Computed values

crystal; space group; case; theory; mean outward NN displacement Δr around the defect [Å]; maximum host-atom displacement [Å]
Cd2ZnSeSTe; Pmm2, no. 25; neutral antisite Zn on the Cd sublattice (ZnCd) (site 1 of 4), cell size N_atoms = 24; PBE; -0.160; 0.169
rutile molybdenum dioxide; -; neutral Mo vacancy defect (VMo), cell size N_atoms = 24; PBE; 0.246; 0.321
B1 magnesium selenide; -; neutral Se vacancy defect (VSe), cell size N_atoms = 54; r2SCAN; -0.094; 0.094
AgInI4; P2/m; neutral I vacancy (next to 1 Ag and 2 In), 24-atom cell; PBE+D3(BJ); 0.271; 0.309
InGaAl2O6; R3, no. 146; neutral Al vacancy defect (VAl) (site 2 of 2), cell size N_atoms = 40; PBEsol; 0.241; 0.384
InCu7O4; P2/m, no. 10; neutral Cu vacancy defect (VCu) (site 2 of 4), cell size N_atoms = 24; PBEsol; 0.031; 0.236
Zr3NbC4; R-3m; neutral Zr-on-Nb antisite, 32-atom cell; PBE; 0.043; 0.043
Al2PAs; P3m1, no. 156; neutral As vacancy defect (VAs), cell size N_atoms = 36; PBE; -0.131; 0.582
TaMoSe3Te; P3m1, no. 156; neutral antisite Mo on the Se sublattice (MoSe) (site 2 of 3), cell size N_atoms = 24; rev-vdW-DF2; -0.204; 0.206
rock salt tin selenide; Fm-3m, no. 225; neutral antisite Se on the Sn sublattice (SeSn), cell size N_atoms = 32; PBEsol; 0.055; 0.055
cubic barium zirconate; Pm-3m, no. 221; neutral Zr vacancy defect (VZr), cell size N_atoms = 40; PBE; 0.111; 0.131
B2 TiRu; Pm-3m, no. 221; neutral Ti vacancy defect (VTi), cell size N_atoms = 32; PBE; 0.024; 0.080
Bi2Sb2Te5Se; P1; neutral Te vacancy (site 3 of 5), 30-atom cell; PBE; -0.083; 0.384
Ba2AlNbO6 (barium aluminum niobate); P4/mmm, no. 123; neutral O vacancy defect (VO) (next to 2 Nb), cell size N_atoms = 30; PBE; 0.081; 0.082
C15b CaMgNi4; -; neutral antisite Ni on the Mg sublattice (NiMg), cell size N_atoms = 24; PBEsol; -0.034; 0.089
MoPt2-type WPt2; -; neutral W vacancy defect (VW), cell size N_atoms = 27; r2SCAN; -0.003; 0.061
Ge5Si7; P1; neutral Ge vacancy (site 5 of 5), 24-atom cell; PBEsol; -0.189; 0.602
Ti2CuAl; Cmmm, no. 65; neutral antisite Ti on the Al sublattice (TiAl), cell size N_atoms = 32; PBEsol; 0.006; 0.035
Hf4CN3; Pm-3m, no. 221; neutral C vacancy defect (VC), cell size N_atoms = 32; r2SCAN; 0.054; 0.054
PtPd2NiSi4; Pm, no. 6; neutral Pt vacancy defect (VPt) (site 1 of 2), cell size N_atoms = 32; PBEsol; -0.111; 0.277
Sn2S2SeTe; P3m1, no. 156; neutral antisite Sn on the Te sublattice (SnTe), -0.75% biaxial strain in the (0001) plane of the ordered structure, 24-atom supercell; PBE+D3(BJ); -0.015; 0.366
CsTlClI; P4mm, no. 99; neutral Cs vacancy defect (VCs), cell size N_atoms = 32; PBEsol; 0.120; 0.242
Sr2HfZrO6; Pmna, no. 53; neutral antisite Zr on the Hf sublattice (ZrHf), cell size N_atoms = 40; PBEsol; 0.010; 0.015
KCdSb; P4/nmm; neutral K vacancy, 24-atom cell; r2SCAN; -0.029; 0.098